Computed values

compound; space group; method; result
hexagonal Ir₆LaSi₄; P6̄m2; r2SCAN; "imaginary part of the dielectric constant due to interband transitions at 3 eV 18; imaginary part of the dielectric constant due to interband transitions at 5 eV 11"
MgPt4In3; I4/mmm; r2SCAN; "imaginary part of the dielectric constant due to interband transitions at 3 eV 10; imaginary part of the dielectric constant due to interband transitions at 5 eV 7.4"
rhombohedral BClEu₂N₂; R3̄m; r2SCAN; "imaginary part of the dielectric constant due to interband transitions at 0.5 eV 0.42; imaginary part of the dielectric constant due to interband transitions at 0.75 eV 0.75; imaginary part of the dielectric constant due to interband transitions at 1 eV 1.5; imaginary part of the dielectric constant due to interband transitions at 1.25 eV 4.0; imaginary part of the dielectric constant due to interband transitions at 1.5 eV 4.2; imaginary part of the dielectric constant due to interband transitions at 2 eV 3.3"
MgFe5; F-43m; r2SCAN; "imaginary part of the dielectric constant due to interband transitions at 0.5 eV 111; imaginary part of the dielectric constant due to interband transitions at 0.75 eV 41; imaginary part of the dielectric constant due to interband transitions at 1 eV 29; imaginary part of the dielectric constant due to interband transitions at 1.25 eV 23; imaginary part of the dielectric constant due to interband transitions at 1.5 eV 21; imaginary part of the dielectric constant due to interband transitions at 2 eV 19"
orthorhombic In₂Ir₂RhSnY₃; Amm2; r2SCAN; "imaginary part of the dielectric constant due to interband transitions at 0.5 eV 61; imaginary part of the dielectric constant due to interband transitions at 0.75 eV 50; imaginary part of the dielectric constant due to interband transitions at 1 eV 35; imaginary part of the dielectric constant due to interband transitions at 1.25 eV 22; imaginary part of the dielectric constant due to interband transitions at 1.5 eV 20; imaginary part of the dielectric constant due to interband transitions at 2 eV 12"
tetragonal MgPd₂Y; P4/mmm; r2SCAN; "imaginary part of the dielectric constant due to interband transitions at 3 eV 7.8; imaginary part of the dielectric constant due to interband transitions at 5 eV 6.1"
cubic AuMgPtZn; F4̄3m; r2SCAN; "imaginary part of the dielectric constant due to interband transitions at 3 eV 7.6; imaginary part of the dielectric constant due to interband transitions at 5 eV 4.2"
Mg2Pd2In; P4/mbm; r2SCAN; "imaginary part of the dielectric constant due to interband transitions at 3 eV 6.9; imaginary part of the dielectric constant due to interband transitions at 5 eV 4.0"
monoclinic GeTe₄Y₄; C2/m; r2SCAN+rVV10; "imaginary part of the dielectric constant due to interband transitions at 3 eV 8.5; imaginary part of the dielectric constant due to interband transitions at 5 eV 9.6"
cubic AgCu₃F₁₂Li₄; Im3̄; r2SCAN+U; "imaginary part of the dielectric constant due to interband transitions at 0.5 eV 1.2; imaginary part of the dielectric constant due to interband transitions at 0.75 eV 0.01; imaginary part of the dielectric constant due to interband transitions at 1 eV 0.00; imaginary part of the dielectric constant due to interband transitions at 1.25 eV 0.30; imaginary part of the dielectric constant due to interband transitions at 1.5 eV 1.2; imaginary part of the dielectric constant due to interband transitions at 2 eV 0.28"
trigonal As₂BaCu₂La; P3̄m1; r2SCAN; "imaginary part of the dielectric constant due to interband transitions at 0.5 eV 13; imaginary part of the dielectric constant due to interband transitions at 0.75 eV 4.3; imaginary part of the dielectric constant due to interband transitions at 1 eV 1.4; imaginary part of the dielectric constant due to interband transitions at 1.25 eV 1.6; imaginary part of the dielectric constant due to interband transitions at 1.5 eV 6.7; imaginary part of the dielectric constant due to interband transitions at 2 eV 19"
tetragonal InNi₅Sb; P4/mmm; r2SCAN; "imaginary part of the dielectric constant due to interband transitions at 0.5 eV 51; imaginary part of the dielectric constant due to interband transitions at 0.75 eV 114; imaginary part of the dielectric constant due to interband transitions at 1 eV 76; imaginary part of the dielectric constant due to interband transitions at 1.25 eV 49; imaginary part of the dielectric constant due to interband transitions at 1.5 eV 29; imaginary part of the dielectric constant due to interband transitions at 2 eV 16"